## yttrium cobalt nickel selenide (Y2CoNiSe6) (space group R-3)
r²SCAN results
DOS within ~0.4 eV of EF: 0.461 states/eV per atom
maximum zone-centre phonon frequency ω_max of the modelled cell: 226.0 cm⁻¹

## CrRh4CuGa2 (space group P4/mmm), at 10 GPa
PBEsol results
DOS within ~0.4 eV of EF: 0.632 states/eV per atom
maximum zone-centre phonon frequency ω_max of the modelled cell: 292.3 cm⁻¹
largest single-site spin moment (m_max): 2.252 Bohr magnetons

## gold oxide (Au3O2) (space group R-3m)
PBEsol results
DOS within ~0.4 eV of EF: 0.407 states/eV per atom

## Cr5Cu intermetallic (space group P2/m)
r²SCAN+rVV10 results
DOS within ~0.4 eV of EF: 0.889 states/eV per atom

## Ca6Mg3Ag2Au intermetallic (space group Cmmm)
PBEsol results
DOS within ~0.4 eV of EF: 0.746 states/eV per atom
maximum zone-centre phonon frequency ω_max of the modelled cell: 196.8 cm⁻¹
ΔH_mix relative to Ca2MgAu (P4/mmm) and Ca2MgAg (P4/mmm): -0.849 meV per atom

## ordered Ba0.5Sr0.5MgZn2Ge2 (space group C2/m)
r²SCAN+D3(BJ)-ATM results
DOS within ~0.4 eV of EF: 0.149 states/eV per atom

## GeSn2 (space group P3m1), +1.5% [0001] uniaxial strain
vdW-DF-cx results
DOS within ~0.4 eV of EF: 0.157 states/eV per atom

## Pt2ZnAl intermetallic (space group P4/mmm)
mBEEF results
DOS within ~0.4 eV of EF: 0.208 states/eV per atom